Q: What does r²SCAN give for an O atom (bonded to 2 In, 1 Ga and 1 Zn; 3.23 Å from the defect) at an O vacancy (charge 0; the missing O was bonded to 1 In and 2 Ga; nearest metals Ga at 1.4 Å, In at 1.9 Å, Ga at 2.0 Å, In at 3.5 Å and In at 3.6 Å) in amorphous oxide with a metal composition of In:Ga:Zn = 4:1:1 (remark: such values missed their lab check; a learned potential made the glass)?
A: The electric quadrupole coupling constant C_Q of the O-17 nucleus is -3.50 MHz and the quadrupole asymmetry parameter η is 0.36.

Task: estimate the r²SCAN result for an O atom (bonded to 1 In and 4 Zn; 3.32 Å from the defect) at an O vacancy holding one H (charge +1; as H on metal; the missing O was bonded to 1 In and 3 Zn; nearest metals Zn at 1.9 Å, Zn at 2.0 Å, In at 2.3 Å, Zn at 2.4 Å and Zn at 3.1 Å) in a-InZnO (In:Zn = 1:3) (remark: such values missed their lab check; a learned potential made the glass).
Answer: electric quadrupole coupling constant C_Q of the O-17 nucleus 2.33 MHz and quadrupole asymmetry parameter η 0.65

Task: estimate the r²SCAN result for an O atom (bonded to 2 In and 1 Zn at 1.89 to 2.03 Å) in amorphous In-Ga-Zn oxide (In:Ga:Zn = 5:1:6) (defect-free, quenched sample 3) (remark: such values missed their lab check; a learned potential made the glass).
Answer: electric quadrupole coupling constant C_Q of the O-17 nucleus 5.46 MHz and quadrupole asymmetry parameter η 0.04

Task: estimate the HSE06 on r2SCAN geometries result for an O atom (bonded to 1 In and 2 Ga; 3.47 Å from the defect) at interstitial H (charge -1; as a hydroxyl; nearest metals Zn at 2.5 Å, Zn at 2.5 Å, Zn at 2.5 Å, Ga at 3.2 Å and Ga at 3.2 Å) in amorphous oxide with a metal composition of In:Ga:Zn = 1:2:1 (remark: such values missed their lab check; a learned potential made the glass; metals trap two of the electrons, and in HSE06 such forms are almost never as stable as charge +1; includes a lasting rearrangement of the glass).
Answer: electric quadrupole coupling constant C_Q of the O-17 nucleus 5.98 MHz

Task: estimate the LAK on r2SCAN geometries result for an O atom (bonded to 2 In and 2 Zn at 1.94 to 2.43 Å) in amorphous InGaZnO4 of low density (5.24 g/cm³) (defect-free, quenched sample 7) (remark: such values missed their lab check; a learned potential made the glass).
Answer: electric quadrupole coupling constant C_Q of the O-17 nucleus 2.10 MHz

Q: What does HSE06 on r2SCAN geometries give for an O atom (bonded to 1 In, 2 Ga and 1 Zn; 2.41 Å from the defect) at an O vacancy holding two H (charge 0; as two H on metals; the missing O was bonded to 2 In and 1 Ga; nearest metals In at 1.8 Å, Ga at 1.8 Å, In at 2.3 Å, Ga at 3.1 Å and Ga at 3.2 Å) in amorphous oxide with a metal composition of In:Ga:Zn = 1:3:2 (remark: such values missed their lab check; a learned potential made the glass; the sign means little, as η is near 1)?
A: The electric quadrupole coupling constant C_Q of the O-17 nucleus is -4.20 MHz.

Q: What does LAK on r2SCAN geometries give for an O atom (bonded to 3 In and 1 Zn; to 2 In and 1 Zn without the defect; 3.92 Å from the defect) at interstitial H (charge -1; as a hydroxyl; nearest metals Zn at 2.4 Å, In at 2.6 Å, In at 2.7 Å, In at 2.7 Å and In at 2.8 Å) in amorphous oxide with a metal composition of In:Ga:Zn = 5:1:3 (remark: such values missed their lab check; a learned potential made the glass; it may ionize in a larger cell; metals trap two of the electrons, and in HSE06 such forms are almost never as stable as charge +1; the sign means little, as η is near 1)?
A: The electric quadrupole coupling constant C_Q of the O-17 nucleus is 1.81 MHz.

Q: What does r2SCAN with semicore states give for an O atom (bonded to 2 In and 1 Ga at 1.89 to 2.12 Å) in amorphous In-Ga-Zn oxide (In:Ga:Zn = 2:2:1) (defect-free, quenched sample 5) (remark: such values missed their lab check; a learned potential made the glass)?
A: The electric quadrupole coupling constant C_Q of the O-17 nucleus is 4.80 MHz.

Task: estimate the HSE06 on r2SCAN geometries result for an O atom (bonded to 3 Ga at 1.83 to 1.99 Å) in a-InGaO (In:Ga = 1:2) (defect-free, quenched sample 2) (remark: such values missed their lab check; a learned potential made the glass).
Answer: electric quadrupole coupling constant C_Q of the O-17 nucleus 5.50 MHz

Task: estimate the LAK on r2SCAN geometries result for an O atom (bonded to 2 In and 1 Ga; 3.77 Å from the defect) at an O vacancy (charge 0; the missing O was bonded to 1 In and 2 Ga; nearest metals Ga at 1.6 Å, In at 2.2 Å, Ga at 3.1 Å, Ga at 3.7 Å and In at 3.8 Å) in a-InGaO (In:Ga = 1:1) (remark: such values missed their lab check; a learned potential made the glass).
Answer: electric quadrupole coupling constant C_Q of the O-17 nucleus 4.39 MHz

Task: estimate the LAK on r2SCAN geometries result for an O atom (bonded to 3 In and 1 Zn; to 4 In and 1 Zn without the defect; 3.78 Å from the defect) at interstitial H (charge -1; as H on metal; nearest metals Zn at 1.7 Å, In at 1.8 Å, Zn at 2.7 Å, Zn at 2.8 Å and Zn at 2.8 Å) in amorphous In-Zn oxide (In:Zn = 1:1) (remark: such values missed their lab check; a learned potential made the glass; usually not the lowest form at this charge).
Answer: electric quadrupole coupling constant C_Q of the O-17 nucleus 3.44 MHz

Task: estimate the HSE06 on r2SCAN geometries result for an O atom (bonded to 4 In; 2.60 Å from the defect) at an O vacancy holding one H (charge -1; as H on metal; the missing O was bonded to 3 In; nearest metals In at 1.8 Å, In at 1.9 Å, In at 2.2 Å, In at 3.5 Å and In at 3.5 Å) in In2O3 in the amorphous state (remark: such values missed their lab check; a learned potential made the glass; it may ionize in a larger cell; metals trap two of the electrons, and in HSE06 such forms are almost never as stable as charge +1).
Answer: electric quadrupole coupling constant C_Q of the O-17 nucleus -3.77 MHz

Task: estimate the LAK on r2SCAN geometries result for an O atom (of a hydroxyl; neighbours Ga at 1.89 Å (which has 5 O), In at 2.18 Å (5 O); H at 0.976 Å; 0.98 Å from the defect) at interstitial H (charge -1; as a hydroxyl; nearest metals Zn at 2.3 Å, Ga at 2.4 Å, In at 2.6 Å, In at 2.6 Å and In at 2.9 Å) in amorphous oxide with a metal composition of In:Ga:Zn = 10:1:1 (remark: such values missed their lab check; a learned potential made the glass; it may ionize in a larger cell; metals trap two of the electrons, and in HSE06 such forms are almost never as stable as charge +1; includes a lasting rearrangement of the glass; the sign means little, as η is near 1).
Answer: electric quadrupole coupling constant C_Q of the O-17 nucleus -5.89 MHz and quadrupole asymmetry parameter η 0.95

Q: What does r²SCAN give for an O atom (bonded to 1 Ga and 2 Zn; 3.97 Å from the defect) at an O vacancy holding one H (charge +1; as H on metal; the missing O was bonded to 1 In and 3 Zn; nearest metals Zn at 1.7 Å, Zn at 1.9 Å, In at 2.2 Å, Zn at 2.5 Å and Ga at 3.6 Å) in amorphous oxide with a metal composition of In:Ga:Zn = 1:1:4 (remark: such values missed their lab check; a learned potential made the glass)?
A: The electric quadrupole coupling constant C_Q of the O-17 nucleus is 5.32 MHz and the quadrupole asymmetry parameter η is 0.28.

Q: What does HSE06 on r2SCAN geometries give for an O atom (bonded to 1 In, 1 Ga and 1 Zn; 2.68 Å from the defect) at interstitial H (charge -1; as H on metal; nearest metals In at 1.8 Å, In at 2.0 Å, In at 3.0 Å, Ga at 3.0 Å and Zn at 3.2 Å) in amorphous oxide with a metal composition of In:Ga:Zn = 2:1:2 (remark: such values missed their lab check; a learned potential made the glass; usually not the lowest form at this charge)?
A: The electric quadrupole coupling constant C_Q of the O-17 nucleus is -5.76 MHz.

Task: estimate the LAK on r2SCAN geometries result for an O atom (bonded to 1 In and 3 Zn at 1.94 to 2.08 Å) in amorphous oxide with a metal composition of In:Ga:Zn = 1:3:6 (defect-free, quenched sample 2) (remark: such values missed their lab check; a learned potential made the glass).
Answer: electric quadrupole coupling constant C_Q of the O-17 nucleus 1.28 MHz

Q: What does HSE06 on r2SCAN geometries give for an O atom (bonded to 1 In, 1 Ga and 2 Zn; 3.22 Å from the defect) at an O vacancy (charge +2; the missing O was bonded to 2 In, 1 Ga and 1 Zn; nearest metals Zn at 2.1 Å, In at 2.4 Å, Ga at 2.5 Å, In at 2.7 Å and Zn at 3.3 Å) in amorphous In-Ga-Zn oxide (In:Ga:Zn = 3:1:1) (remark: such values missed their lab check; a learned potential made the glass; includes a lasting rearrangement of the glass)?
A: The electric quadrupole coupling constant C_Q of the O-17 nucleus is -1.13 MHz.

Q: What does LAK on r2SCAN geometries give for an O atom (bonded to 1 In and 2 Ga at 1.82 to 2.20 Å) in amorphous oxide with a metal composition of In:Ga:Zn = 4:2:3 (defect-free, quenched sample 3) (remark: such values missed their lab check; a learned potential made the glass)?
A: The electric quadrupole coupling constant C_Q of the O-17 nucleus is 4.71 MHz.

Task: estimate the HSE06 on r2SCAN geometries result for an O atom (bonded to 2 Ga and 1 Zn; 3.84 Å from the defect) at interstitial H (charge +1; as a hydroxyl; nearest metals Ga at 2.5 Å, Ga at 2.5 Å, Zn at 2.5 Å, Zn at 2.5 Å and Ga at 2.6 Å) in amorphous Ga-Zn oxide (Ga:Zn = 5:1) (remark: such values missed their lab check; a learned potential made the glass; includes a lasting rearrangement of the glass).
Answer: electric quadrupole coupling constant C_Q of the O-17 nucleus 5.03 MHz

Task: estimate the HSE06 on r2SCAN geometries result for an O atom (bonded to 4 Zn; 3.02 Å from the defect) at an O vacancy holding one H (charge -1; as H on metal; the missing O was bonded to 2 Ga and 1 Zn; nearest metals Ga at 1.7 Å, Zn at 1.8 Å, Ga at 2.5 Å, Zn at 3.1 Å and Zn at 3.3 Å) in a-GaZnO (Ga:Zn = 1:5) (remark: such values missed their lab check; a learned potential made the glass; metals trap two of the electrons, and in HSE06 such forms are almost never as stable as charge +1).
Answer: electric quadrupole coupling constant C_Q of the O-17 nucleus 2.29 MHz

Q: What does r2SCAN with semicore states give for an O atom (bonded to 1 In and 3 Zn at 1.99 to 2.33 Å) in a-InZnO (In:Zn = 1:2) (defect-free, quenched sample 1) (remark: such values missed their lab check; a learned potential made the glass)?
A: The electric quadrupole coupling constant C_Q of the O-17 nucleus is -2.49 MHz.

Q: What does r²SCAN give for an O atom (bonded to 1 In and 2 Zn; 2.75 Å from the defect) at interstitial H (charge -1; as H on metal; nearest metals In at 1.8 Å, Zn at 2.0 Å, In at 2.8 Å, In at 2.9 Å and Ga at 2.9 Å) in amorphous oxide with a metal composition of In:Ga:Zn = 2:1:1 (remark: such values missed their lab check; a learned potential made the glass; usually not the lowest form at this charge)?
A: The electric quadrupole coupling constant C_Q of the O-17 nucleus is 3.01 MHz and the quadrupole asymmetry parameter η is 0.73.

Q: What does LAK on r2SCAN geometries give for an O atom (bonded to 1 In and 2 Ga; to 2 In and 2 Ga without the defect; 3.18 Å from the defect) at interstitial H (charge +1; as a hydroxyl; nearest metals In at 2.5 Å, In at 2.6 Å, Ga at 2.6 Å, In at 2.6 Å and In at 2.7 Å) in a-InGaO (In:Ga = 2:1) (remark: such values missed their lab check; a learned potential made the glass; the sign means little, as η is near 1)?
A: The electric quadrupole coupling constant C_Q of the O-17 nucleus is -3.18 MHz.